Simulation summary

We ran DFT-r2SCAN on a Ga atom (bonded to 4 O; 3.47 Å from the defect) at interstitial H (charge -1; as H on metal; nearest metals Ga at 1.6 Å, Ga at 1.9 Å, Ga at 2.9 Å, Ga at 3.0 Å and Ga at 3.4 Å) in amorphous Ga2O3 (remark: such values missed their lab check; a learned potential made the glass; usually not the lowest form at this charge; includes a lasting rearrangement of the glass) and found that its nuclear quadrupole coupling constant C_Q of ⁷¹Ga is 20.1 MHz and its EFG asymmetry parameter η is 0.70.